First-principles data

Formula	Symmetry	Case	experimental value	Functional	Remark	Result
Sr$_3$Zr$_2$O$_7$ in the Ruddlesden-Popper structure	-	(001) film at 0% biaxial strain, space group Cmc21, the ideal Ruddlesden-Popper cell's axes a ≤ b	-	r2SCAN+rVV10	not checked against measurements	a 4.108 angstrom; lattice parameter b 4.108 angstrom; lattice parameter c 20.886 angstrom; volume per formula unit 176.21 Å3; average bond angle at anions shared by neighboring octahedra 157.4 deg
hexagonal wurtzite Al$_{0.75}$Sc$_{0.25}$N with compensating cation and N vacancies at sublattice site fractions of 2.08% and 2.08% respectively	-	stress-free, one quasi-random Al35Sc12N47 cell	-	DFT (LDA)	-	lattice constant a 3.217 angstrom; lattice constant c 4.902 angstrom
perovskite SrTiO3 with 3 Ba for Sr in 4 formula units	-	lowest arrangement found, (001) film at +2% biaxial strain, space group Pmm2, pseudocubic axes a ≤ b	-	DFT-PBEsol	not checked against measurements; for one orientation of the dopants	a 4.045 angstrom; lattice parameter b 4.045 angstrom; lattice parameter c 3.894 angstrom; volume per formula unit 63.71 Å3; average bond angle at anions shared by neighboring octahedra 171.1 deg
Al-doped rutile TiO$_2$ with 2 Al replacing Ti and 1 O vacancy per 16 formula units	-	lowest arrangement found, (100) film at -1% biaxial strain, space group Cm, the ideal rutile cell's axes	-	DFT (LDA)	not checked against measurements; the rutile cell can't hold a distortion that may lower it	a 4.594 angstrom; lattice parameter b 4.491 angstrom; lattice parameter c 2.883 angstrom; volume per formula unit 29.74 Å3; largest absolute difference between a cell angle and 90° 1.1 deg
SrTiO$_3$ (perovskite, 4 f.u.) with Mg-for-Ti substitution (×1) and O vacancy (×1)	-	lowest arrangement found, stress-free, space group Pm, pseudocubic axes a ≤ b ≤ c	-	DFT-PBEsol	not checked against measurements	a 3.889 angstrom; lattice parameter b 3.913 angstrom; lattice parameter c 3.941 angstrom; volume per formula unit 59.96 Å3; average bond angle at anions shared by neighboring octahedra 167.7 deg; largest absolute difference between a cell angle and 90° 0.4 deg
w-AlN with 4.17% of the anion sites occupied by C and 4.17% by O	-	stress-free, Al48C2N44O2 cell	-	r2SCAN+rVV10	not checked against measurements	lattice constant a 3.111 angstrom; lattice constant c 4.978 angstrom
tetragonal NiZr$_4$P	P4/mcc, tetragonal	-	-	DFT-r2SCAN	-	a 6.453 angstrom; lattice parameter c 5.346 angstrom
spinel Ir$_2$CuS$_4$	-	-	a = 9.92 Å (cuproiridisite)	DFT-r2SCAN	-	a 9.855 angstrom
hexagonal ReTaSi	P$\bar{6}$2m, hexagonal	-	-	DFT-r2SCAN	-	a 6.830 angstrom; lattice parameter c 3.283 angstrom
Sr$_4$Ti$_3$O$_{10}$ in the Ruddlesden-Popper structure	-	(001) film at +2% biaxial strain, space group Aea2, the ideal Ruddlesden-Popper cell's axes a ≤ b	-	DFT-PBEsol	not checked against measurements	a 3.964 angstrom; lattice parameter b 3.964 angstrom; lattice parameter c 27.605 angstrom; volume per formula unit 216.91 Å3; average bond angle at anions shared by neighboring octahedra 171.8 deg
layered hexagonal (held flat) AlN with Ca on 12.5% of the cation sites and Ti on 12.5% of the cation sites	-	stress-free, one quasi-random Al36Ca6Ti6N48 cell	-	r2SCAN+rVV10	not checked against measurements	lattice constant a 3.395 angstrom; lattice constant c 4.275 angstrom
Hf$_{0.5}$Zr$_{0.5}$O$_2$ in the polar orthorhombic Pca2_1 structure with La replacing 12.5% and Si replacing 6.25% of the cations, charge-balanced by vacancies on 3.12% of the O sites	-	stress-free, one quasi-random Hf13Zr13La4Si2O62 cell	-	DFT-PBEsol	not checked against measurements	lattice constant a 5.334 angstrom; lattice constant b 5.105 angstrom; lattice constant c 5.121 angstrom